Q: What does r2SCAN-D4//ωB97X-D3(BJ) give for the gas-phase ion-pair formation e⁻ + HfMeCl2 → HfCl2⁺ + CH3⁻ + e⁻ (remark: not checked against measurements)?
A: The thermodynamic threshold (T = 0 K) is 10.66 eV.

Q: What does ωB97M-V//ωB97X-D3(BJ) give for the gas-phase dissociative ionization e⁻ + GeMe(NH2) → Ge(NH2) + CH3⁺ + 2 e⁻ (remark: not checked against measurements)?
A: The thermodynamic threshold (T = 0 K) is 12.48 eV.

Task: estimate the PBE0-D3(BJ)//ωB97X-D3(BJ) result for the gas-phase dissociative ionization e⁻ + RuCp(CO) → Ru(CO) + Cp⁺ + 2 e⁻ (remark: not checked against measurements).
Answer: thermodynamic threshold (T = 0 K) 11.72 eV

Q: What does CCSD(T)//ωB97X-D3(BJ) give for the appearance of H⁺ from gaseous SnH$_3$(NCO) under electron impact (co-products: SnH$_2$(NCO) + 2 e⁻) (remark: not checked against measurements)?
A: The thermodynamic threshold (T = 0 K) is 16.79 eV.

Task: estimate the B2GP-PLYP-D3(BJ)//ωB97X-D3(BJ) result for the formation of the As(NH$_2$)⁺/NH$_2$⁻ ion pair in electron collisions with free As(NH$_2$)$_2$ molecules (remark: not checked against measurements).
Answer: thermodynamic threshold (T = 0 K) 9.60 eV

Task: estimate the CCSD(T)//ωB97X-D3(BJ) result for dissociative electron capture by gaseous PtBr$_4$ to give PtBr$_3$ + Br⁻ (remark: not checked against measurements; a ground state's spin is unsure).
Answer: thermodynamic threshold (T = 0 K) -1.85 eV

Task: estimate the r2SCAN-D4//ωB97X-D3(BJ) result for dissociative electron capture by gaseous SFCl to give SF⁻ and atomic chlorine (remark: not checked against measurements).
Answer: thermodynamic threshold (T = 0 K) 0.73 eV

Q: What does PBE0-D3(BJ)//ωB97X-D3(BJ) give for the gas-phase dissociative ionization e⁻ + ZnEt(OEt) → Zn(OEt) + C2H5⁺ + 2 e⁻ (remark: not checked against measurements)?
A: The thermodynamic threshold (T = 0 K) is 11.00 eV.